First-principles data

* monoclinic magnesium iridium arsenide MgIrAs in C2/m, No. 12: r2SCAN+rVV10 net moment 0.0 μB/atom
* tetragonal strontium lead selenide SrPb$_{4}$Se$_{5}$ in P4/mmm, No. 123: r2SCAN+rVV10 net moment 0.0 μB/atom
* 2H-MoSe$_{2}$: r2SCAN+rVV10 net moment 0.0 μB/atom
* hexagonal Sc$_{2}$H$_{2}$S in P6$_{3}$/mmc, No. 194: DFT-r2SCAN net moment 0.0 μB/atom
* orthorhombic silver bromide Ag$_{3}$Br in Pmma, No. 51: rev-vdW-DF2 net moment 0.0 μB/atom
* HgAl2Si3As4 in C2: r2SCAN+rVV10 net moment 0.0 μB/atom
* hexagonal copper tantalum oxide Cu$_{3}$Ta$_{7}$O$_{19}$ in P6$_{3}$/m, No. 176: r2SCAN+rVV10 net moment 0.0 μB/atom
* scheelite-type MoSrO$_{4}$: DFT-r2SCAN net moment 0.0 μB/atom
* monoclinic barium carbide BaC in C2/m, No. 12: DFT-r2SCAN net moment 0.0 μB/atom
* orthorhombic copper gallium sulfide Cu$_{3}$GaS$_{4}$ in Amm2, No. 38: DFT-r2SCAN net moment 0.0 μB/atom
* monoclinic AlInTe$_{2}$I$_{2}$ in Pc, No. 7: r2SCAN+rVV10 net moment 0.0 μB/atom
* cubic tantalum oxide TaO in Pm$\bar{3}$m, No. 221: DFT-PBEsol net moment 0.0 μB/atom